Computed values

According to DFT-HSE06, gold diantimonide [Pa-3] (at the r2SCAN equilibrium geometry) has a Sharvin conductance per unit area through the (001) plane of 0.478 ×10¹⁵ S/m², a Sharvin conductance per unit area through the (110) plane of 0.434 ×10¹⁵ S/m² and a Sharvin conductance per unit area through the (111) plane of 0.439 ×10¹⁵ S/m².

At the DFT-HSE06 level, wurtzite GaN alloyed with Zn and Nb at 33.3% and 16.7% of the cation sites, respectively (cell and ions relaxed to zero stress, single Ga24Zn16Nb8N48 SQS cell) (remark: not checked against measurements) shows an a-axis lattice parameter of 3.271 Å and a c lattice parameter of 5.221 Å.

At the RPBE//rev-vdW-DF2 level, the reaction SiHCH3* → SiCH3* + H* on Si-terminated CoSi2(111) (remark: not checked against measurements) shows a ΔEr (each adsorbed species calculated separately) of -0.39 eV.

According to ωB97X-D3(BJ), gaseous SiH3(NHMe)⁺ (doublet, cation of: (methylamino)silane) has a stockholder (Hirshfeld) charge on Si of 0.51 e, a lowest Hirshfeld charge of any monatomic H ligand on the Si centre of -0.02 e, a highest net Hirshfeld charge among H atoms bonded only to the central Si of -0.01 e, a Hirshfeld charge on the methylamido ligand of 0.54 e, a Hirshfeld spin density on Si of 0.04 and a lowest Hirshfeld spin population among terminal H ligands on the Si center of 0.01.

According to B2GP-PLYP-D3(BJ)//ωB97X-D3(BJ), the gas-phase dissociation AlMe2(NEt2) → AlMe(NEt2) + CH3 (remark: not checked against measurements) has a ΔE_diss(0 K) of 3.50 eV.

At the DFT-PBEsol level, the band of the skeletal bend at Mo bonded to five C and O (mixed with the skeletal bend at O bonded to C and Hf; the highest in wavenumber of 3 such; one mode per cell) at the reacting site after the step Mo(CO)6 → Mo(CO)5* + CO on hydroxylated monoclinic HfO2(-111), with 2.3 terminal OH and 2.3 bridging OH per nm² (1.3 nm² cell) (remark: not checked against measurements; the product may have lower forms; rough, from few k-points) shows a total in-plane IR intensity per cell (both components added) of 33 km/mol.

According to harmonic transition-state theory on rev-vdW-DF2, the reaction CuCl* → Cu* + Cl* on Al-terminated θ-CuAl2(001) precovered with 15.7 Al per nm² (1.46 nm² cell) (remark: this method missed its lab check on clean surfaces' barriers; the surface itself rearranges) has a base-10 logarithm of the reactive sticking coefficient at 300 °C of 0.0.

At the optB88-vdW//rev-vdW-DF2 level, NO on NiSi(111) with mixed Ni/Si termination (slab cell with a surface area of 1.16 nm²) (remark: not checked against measurements; the surface itself rearranges; at best metastable in rev-vdW-DF2; the program warned about an electronic state) shows an adsorption energy per adsorbate averaged over the adlayer, 13.0 per square nanometre, negative if bound of -1.45 eV.

According to rev-vdW-DF2, the reaction CH2NC* → CHNC* + H* on Co/Si-terminated CoSi(100) (remark: not checked against measurements) has a ΔEr (each adsorbed species calculated separately) of 0.31 eV.

At the rev-vdW-DF2 level, an ordered monolayer of the phosphonic acid C8H19O3P (R-PO(OH)2 → RPO3H* + H*, R = octyl, H* on a surface anion) on bare wurtzite ZnO(10-10) (grafting density 2.98 molecules/nm², 1 per simulation cell) (remark: not checked against measurements) shows a ΔE_rxn per molecule (vs uncoated surface + gas, negative if favourable) of -3.78 eV and an areal reaction energy ΔE/A (uncoated surface and gas as reference, ΔE < 0 favorable) of -11.3 eV/nm².

At the DFT-HSE06 level, an undercoordinated Si atom with three Si neighbours near the interface of a La-doped HfO2/SiO2 stack on Si(001) (interface 4 (lower Si(001) face in contact with SiO2), 0.7 Å into the Si) (remark: one site in one model; this method failed its lab check) shows an effective correlation energy U for defect charge q = 0 of 0.90 eV.

According to harmonic transition-state theory on RPBE//rev-vdW-DF2, the loss of one H atom from adsorbed HCOOH to the Rh(211) surface, leaving HCOO* and H* has a log10 of the forward rate constant in s⁻¹ at 200 °C of 8.4, a log10 of the forward rate constant in s⁻¹ at 300 °C of 9.1, a log10 of the forward rate constant in s⁻¹ at 400 °C of 9.7, a log10(k_rev/s⁻¹) at 300 °C, per site at unit coverages of 2.2 and a base-10 logarithm of the reactive sticking coefficient at 300 °C of -4.0.

At the r2SCAN+rVV10 level, Al0.67Sc0.33N (wurtzite), B content 12.5% of cation sites (cell and ions relaxed to zero stress, single Al26Sc16B6N48 SQS cell) shows a longitudinal acoustic velocity along c (open circuit) of 8.11 km/s.

According to rev-vdW-DF2, the rhodium silicide (010) surface [Pnma] (axes: 5.6 × 3.1 × 6.4 Å) (remark: not checked against measurements) has a work function Φ of 4.99 eV.

According to transition-state theory on rev-vdW-DF2//r2SCAN+rVV10, the reaction C2H3O2* → C2H3O* + O* at a full inhibitor layer of acetic acid (bound by AcOH → C2H3O2* + ½ H2; 7.6 per nm²) on bare Ru(0001) (1.57 nm² cell) (remark: r2SCAN+rVV10 missed its lab check on layers' densities and losses; faster ways of decomposing weren't searched; other bonds change too; the product can fall back, so it assumes a further step that takes 1 s; the products may lie far above their lowest places) has a log10 of the site-normalised net rate (s⁻¹) at 150 °C, parallel reactions not considered of -24.0, a log10 of the site-normalised net rate (s⁻¹) at 250 °C, parallel reactions not considered of -19.4, a log10 of the site-normalised net rate (s⁻¹) at 350 °C, parallel reactions not considered of -16.3 and a log10 of the site-normalised net rate (s⁻¹) at 450 °C, parallel reactions not considered of -14.0.

At the DFT-r2SCAN level, Cl substituting for Si at the Σ3 (111)[1-10] symmetric tilt grain boundary in fluorite NiSi2 (most stable site, one solute atom per 0.88 nm²) shows a d_min(Cl-Si) at the Cl solute of 2.16 Å, a d_min(Cl-Ni) at the Cl solute of 2.57 Å, a Bader charge of solute Cl of -0.73 e and a chlorine solute atomic volume from Voronoi analysis of 21.5 Å³.